Computed values

Within GGA-PBEsol, Fe₃Ti₂Sc in #123 is found to have a density of states within about 0.2 eV of the Fermi energy of 0.727 states/eV per atom. Within GGA-PBEsol, V2Se3 in R-3 (remark: doubtful: the run may have ended in a false, metastable or unconverged electronic or spin state) is found to have a density of states within about 0.2 eV of the Fermi energy of 0.598 states/eV per atom, a spin polarization near the Fermi level of 14.54 % and a largest local spin magnetic moment μ_spin of 1.603 μ_B.